| compound | space group | system | functional | remark | E<sub>surf</sub> [J m-2] |
|---|---|---|---|---|---|
| (100) cubic BMn<sub>3</sub>Sb surface | Pm-3m | - | r²SCAN | - | 1.12 |
| MnTe2O5 | P42/nbc | (100) surface | r2SCAN+U | - | 0.57 |
| NaFeAlH6 | F-43m | (110) surface, no spin | r²SCAN | perhaps lowered by a distortion | 0.53 |
| Fe6AlGe | P4/mmm | (112) surface | r²SCAN | - | 1.98 |